Computed values

Formula & Symmetry & System & Functional & Remark & Fault energy per unit area [mJ/m²] \\
\hline
Pt & Fm-3m & intrinsic stacking fault on (111), under 3% compressive strain along the plane's normal, counting the work against that constant stress & r²SCAN & not checked against measurements & 436 \\